{"compound": "Ca1 Cu2 Mg4", "space_group": "Cmmm", "method": "r2SCAN", "reflectance (450 nm) [%]": 68, "reflectance (550 nm) [%]": 80, "reflectance (633 nm) [%]": 82, "reflectance (650 nm) [%]": 83}
{"compound": "ScAgSi", "space_group": "Pnma", "method": "r2SCAN", "reflectance (450 nm) [%]": 48, "reflectance (550 nm) [%]": 53, "reflectance (633 nm) [%]": 57, "reflectance (650 nm) [%]": 57}
{"compound": "LaPtSn2", "space_group": "Immm", "method": "r2SCAN", "reflectance (450 nm) [%]": 47, "reflectance (550 nm) [%]": 50, "reflectance (633 nm) [%]": 48, "reflectance (650 nm) [%]": 48}
{"compound": "CaYNi2", "space_group": "Amm2", "method": "r2SCAN", "reflectance (450 nm) [%]": 54, "reflectance (550 nm) [%]": 51, "reflectance (633 nm) [%]": 54, "reflectance (650 nm) [%]": 54}